Computed values

Within r2SCAN+D3(BJ)-ATM, orthorhombic Ru3WO8 (space group Immm) is found to have a V/N of 10.7 Å^3/atom. tetragonal MnInAl (space group P42/mmc) was studied in HSE06 hybrid DFT (remark: not the ground state; doubtful), where its Voigt–Reuss–Hill shear modulus equals 31.56 GPa, its isotropic Young's modulus in the Voigt–Reuss–Hill (VRH) scheme equals 78.26 GPa, its C11 equals 105.0 GPa, its C12 equals -6.78 GPa, its C13 equals 43.56 GPa and its C33 equals 95.52 GPa. monoclinic antimony sulfobromide (space group C2/m) (P = 2 GPa) was studied in HSE06+D3, where its calculated band gap equals 2.04 eV. As measured, SbSBr (Pnma) at ambient pressure has an optical gap of 2.2 eV (approximate, light absorption). tetragonal MnFe2Ni (space group I4/mmm) (under biaxial strain of +2% in the (001) plane) was studied in DFT (PBEsol) (remark: doubtful; without LO-TO splitting), where its highest Γ-point phonon frequency equals 259 cm^-1.